Q: What does r²SCAN+rVV10 give for one Xe atom in amorphous TiSi2O6 (at one cell's bottleneck, in a ring of 2 Ti, 4 Si and 6 O atoms, centred 1.86 Å from the nearest atom of the undisturbed glass, closest contact Xe to O 2.79 Å) (remark: not checked against measurements; a learned potential made the glass)?
A: The activation energy of permeability (peak of the lowest-barrier path across the glass, gas-phase reference) is 3.21 eV, the activation energy for diffusion, from the most stable site to the top of the easiest path through the glass is 3.41 eV and the zero-point energy correction to the permeation barrier is 0.02 eV.

Q: What does rev-vdW-DF2 on r²SCAN+rVV10 geometries give for one CO molecule in GeS₂ in non-crystalline form (at one supercell's bottleneck, with a closest C–S contact of 2.91 Å and its centre 2.52 Å from the nearest atom of the empty host) (remark: not checked against measurements; a learned potential made the glass; one of the path's saddles is unconfirmed, so the barrier may be too low)?
A: The activation energy of permeability (peak of the lowest-barrier path across the glass, gas-phase reference) is 0.40 eV and the activation energy for diffusion, from the most stable site to the top of the easiest path through the glass is 0.68 eV.

Task: estimate the rev-vdW-DF2 on r²SCAN+rVV10 geometries result for one Kr atom in Zr₂Al₂O₇ in non-crystalline form (at one supercell's bottleneck, with a closest Kr–O contact of 2.47 Å and its centre 0.98 Å from the nearest atom of the empty host) (remark: not checked against measurements; a learned potential made the glass; bonds of the glass change; what the saddle joins is unconfirmed; the barrier is only a lower bound for its path; a lower path may be missing).
Answer: activation energy of permeability (peak of the lowest-barrier path across the glass, gas-phase reference) 5.75 eV and activation energy for diffusion, from the most stable site to the top of the easiest path through the glass 3.72 eV

Task: estimate the r²SCAN on r²SCAN+rVV10 geometries result for one triplet O2 molecule in TiO₂ in non-crystalline form (at one supercell's bottleneck, with a closest O–Ti contact of 2.16 Å and its centre 1.35 Å from the nearest atom of the empty host) (remark: not checked against measurements; a learned potential made the glass; bonds of the glass change; the search can miss sites where the gas takes an electron or reacts; what the saddle joins is unconfirmed; the gas is partly an ion, which semilocal DFT favours; some of the gas's spin passes to the glass; the barrier is only a lower bound for its path; a lower path may be missing; the top is approximate, as no saddle converged).
Answer: activation energy of permeability (peak of the lowest-barrier path across the glass, gas-phase reference) 3.74 eV and activation energy for diffusion, from the most stable site to the top of the easiest path through the glass 2.89 eV